Computed values

Formula	System	Functional	Remark	Equilibrium defect charge state for E$_F$ at the monoclinic HfO$_2$ VBM [e]	Stable charge state at E$_F$ = E$_{CBM}$ of monoclinic HfO$_2$ [e]
interfacial O-vacancy–NH complex at the monoclinic HfO$_2$(001)/amorphous SiO$_2$ interface	z = 2.0 Å into amorphous SiO$_2$, with z = 0 at interface 1	DFT-r2SCAN	one site in one model; shallow levels aren't counted	3	0.00